Computed values

DFT-PBE gives RbOs2O6 beta-pyrochlore a ΔHf of -1.23 eV atom⁻¹.
DFT-r2SCAN predicts that In3 Ti2 in P4/m, tetragonal has an atomic volume of 19.7 Å^3/atom.
DD-r2SCANH with spin-orbit coupling predicts that TlCuThSe3 in Cmcm has an offset of the lowest direct gap above the band gap computed with DD-r²SCANH of 0.11 eV.
DFT-r2SCAN predicts that Cs1 Cu1 F4 in P-62m, hexagonal has a maximum local magnetic moment of 1.13 Bohr magnetons, a saturation magnetization of 0.00 T and an E(lowest non-FM order) − E(FM) of -214 meV per magnetic atom.